Computed values

crystal & case & method & remark & final-state (screening) contribution to the Zn 2p3/2 binding energy shift from the substrate line [eV] \\
\hline
hydroxylated wurtzite ZnO(0001) with a bridging OH density of 5.6 × 10¹⁴ cm⁻² & Zn atom (in HOZn; bonded to O, and to 2 O of the surface) of the adsorbed product of the step O-ZnEt* + H2O → O-Zn(OH)* + C2H6 (earlier: ZnEt2 binds at O-H and loses Et as C2H6), coverage 0.92 per nm² & r²SCAN ΔSCF on r²SCAN+rVV10 geometries & its lab check passed, but had no case like this; the slab has an unscreened polarization field; the product may have lower forms & 0.11 \\